{"formula": "Ru_Cu substitutional defect at the (101) symmetric [010]-tilt grain boundary in θ-CuAl2", "case": "one impurity atom per 0.92 nm²", "xc": "r2SCAN", "remark": "not checked against measurements; a lower structure of the clean boundary exists", "Δ(2γ_int) per solute atom in the Rice-Wang model, solute at its most stable site on either fracture surface (negative = embrittling) [eV]": 0.38, "segregation-induced change in ideal work of fracture per unit area, solute at its most stable site on either fracture surface [J/m2]": 0.07, "surface segregation energy from a substitutional site in bulk CuAl2, solute at its most stable site on either fracture surface (negative if bound) [eV]": 0.11}
{"formula": "N at the coincidence interface of Ir(111) with bcc Ta(110)", "case": "one solute atom per 0.77 nm², matched at 6:5 surface cells, rotated by 19.5°, Ta strained by 0.8% and -1.3%", "xc": "r2SCAN", "remark": "this method missed its lab check; an idealized interface, with no sites tried inside the Ta; the conductor would break within itself first", "solute-induced change in the work of separation per solute atom in the Rice-Wang model, solute on the Ir side after fracture (negative = embrittling) [eV]": 1.82, "solute-induced change in work of separation, with the solute on the Ir side after fracture [J/m2]": 0.38}